Formula  Symmetry  Case  Theory  Result  experimental value
LaFCl2  R3m, rhombohedral  under 8 GPa pressure  HSE06+D3  lattice constant a 4.097 Å; lattice constant c 16.46 Å; density 4.763 g/cm³; mean distance to the nearest neighbour 2.631 Å; shortest distance from La to its first shell of neighbours 2.366 Å; longest distance from La to its first shell of neighbours 2.366 Å  -
CaBAsO5  P3121, trigonal  -  HSE06  lattice constant a 6.833 Å; lattice constant c 6.903 Å; density 3.673 g/cm³; mean distance to the nearest neighbour 1.649 Å  CaBAsO5 (hexagonal): density 3.7 g/cm³